Simulation summary

crystal; system; method; remark; result
defect complex of an oxygen vacancy and an added nitrogen atom near the a-Al2O3/a-InGaZnO4 heterointerface; 5.1 Å into the a-Al2O3 from interface 2; r²SCAN; "one site in one model; includes a wider rearrangement of the stack; not checked against measurements"; detachment energy of nitrogen as a free atom, with the charge state staying at +1 4.24 eV
V_O with added N near the a-SiO2/a-InGaZnO4 interface (model 2); 1.7 Å into the a-SiO2 from interface 1; HISS; "one site in one model; includes a wider rearrangement of the stack; not checked against measurements"; "detachment energy of nitrogen as a free atom, with the charge state staying at +2 3.07 eV; energy gain on capture of a free N atom (positive if bound), Fermi level at the a-InGaZnO4 valence band maximum 3.07 eV; detachment energy of nitrogen as a free atom when the Fermi level lies at midgap of amorphous InGaZnO4 3.51 eV"